crystal; space group; system; method; γ_surf [J/m2]
BeHfSi; P63/mmc; (11-20) surface, 5.5 Å film; GGA-PBEsol; 2.53